First-principles data

RPBE on rescaled r²SCAN geometries run on cubic HfN (Fm-3m, cubic), Br bound to the N vacancy, Br neighboring 6 Hf and 12 N, vacancy creation included, reference states: Br2(g) for added Br, elemental nitrogen for removed N (remark: not checked against measurements) finished: E_sol (no ZPE) = 7.18 eV, solution energy including r2SCAN zero-point energy = 7.22 eV
RPBE//r²SCAN+rVV10 run on hydroxylated m-HfO2(-111), OH_t = 2.3 nm⁻² and OH_br = 2.3 nm⁻² (t = terminal, br = bridging), reaction O-Zr(C5H5)(NMe2)2* + H2O → O-Zr(C5H5)(NMe2)(OH)* + HNMe2 (co-reactant's ligand exchange; following O-H* + ZrCp(NMe2)3 → O-Zr(C5H5)(NMe2)2* + HNMe2; the grafted Zr is bonded to two O of the surface), A = 1.31 nm² per surface cell (remark: not checked against measurements; includes a rearrangement after desorption) finished: E_des of the gaseous product = -2.16 eV
DFT (r2SCAN) run on Mg-doped InAlP2 (P-4m2, 1.4×10²¹ cm⁻³, 12.5% of Al sites substituted), ordered alloy phase, neutral dopant superlattice, r2SCAN cell parameters of the undoped host, -42m symmetry at the dopant (remark: not checked against measurements) finished: mean NN distance d_NN of Mg = 2.507 Å, Mg off-center displacement = 0.00 Å, avg. NN bond length of the replaced host atom (undoped) = 2.389 Å
DFT (r2SCAN) run on tetragonal NbAs (I4_1md, tetragonal), cleavage along the (001) plane, in the NbAs structure (remark: this method missed its lab check; r2SCAN probably overstates the clean faces' magnetism; the clean faces are a reconstruction, which may need heat to form; leaves out plastic flow and lattice trapping) finished: lowest mode-I Griffith critical stress intensity K_G among all crack-front directions = 0.71 MPa m^0.5, maximum Griffith mode-I fracture toughness over crack-front directions = 0.73 MPa m^0.5